Calculations on cubic Sr8Rh5 [Pm-3m] with r²SCAN yield a number of 4d electrons per rhodium atom in filled states of 9.1 and an occupied Rh 4d band center relative to the Fermi level of -1.49 eV.
Calculations on hexagonal Ni3AlB [P6_3/mmc] with r²SCAN yield a number of 3d electrons per nickel atom in filled states of 8.8, an occupied Ni 3d band center relative to the Fermi level of -2.22 eV, a number of 3p electrons per aluminum atom in filled states of 2.4, an occupied Al 3p band center relative to the Fermi level of -3.85 eV, a number of 2p electrons per boron atom in filled states of 2.7 and an occupied B 2p band center relative to the Fermi level of -5.29 eV.
With r2SCAN+U, we obtain for orthorhombic BaFe(PO4)(OH) [P2_12_12_1] a number of 5p electrons per barium atom in filled states of 5.9, an occupied Ba 5p band centre relative to the VBM of -11.78 eV, a number of 3d electrons per iron atom in filled states of 6.2, an occupied Fe 3d band centre relative to the VBM of -3.17 eV, a number of 1s electrons per hydrogen atom in filled states of 0.3 and an occupied H 1s band centre relative to the VBM of -7.07 eV.
Calculations on hexagonal Ag5Mg3F12 [P-62m] with r²SCAN yield a number of 4d electrons per silver atom in filled states of 9.8, an occupied Ag 4d band center relative to the Fermi level of -1.05 eV, a number of 2p electrons per fluorine atom in filled states of 5.8 and an occupied F 2p band center relative to the Fermi level of -3.65 eV.
Calculations on K3Au5Tl [Imma] with r²SCAN yield a number of 3p electrons per potassium atom in filled states of 6.0, an occupied K 3p band center relative to the Fermi level of -15.10 eV, a number of 5d electrons per gold atom in filled states of 9.8, an occupied Au 5d band center relative to the Fermi level of -4.17 eV, a number of 6s electrons per thallium atom in filled states of 1.5 and an occupied Tl 6s band center relative to the Fermi level of -6.45 eV.
Calculations on C14H12Cl2Cu2N6 [C2/c] with r2SCAN+rVV10 yield a number of 3d electrons per copper atom in filled states of 9.7, an occupied Cu 3d band centre relative to the VBM of -0.84 eV, a number of 2p electrons per carbon atom in filled states of 2.6, an occupied C 2p band centre relative to the VBM of -6.17 eV, a number of 2p electrons per nitrogen atom in filled states of 2.7 and an occupied N 2p band centre relative to the VBM of -6.20 eV.
With r²SCAN, we obtain for monoclinic CeCuSe2 [P2_1/c] a number of 5d electrons per cerium atom in filled states of 1.8, a number of 4f electrons per cerium atom in filled states of 1.2, an occupied Ce 4f band centre relative to the VBM of -0.38 eV, a number of 3d electrons per copper atom in filled states of 9.8, an occupied Cu 3d band centre relative to the VBM of -2.59 eV and a number of 4p electrons per selenium atom in filled states of 4.7.
Calculations on monoclinic YMg3Ru [P2_1/m] with r²SCAN yield a number of 4d electrons per yttrium atom in filled states of 2.3, an occupied Y 4d band center relative to the Fermi level of -1.80 eV, a number of 4d electrons per ruthenium atom in filled states of 7.9 and an occupied Ru 4d band center relative to the Fermi level of -1.67 eV.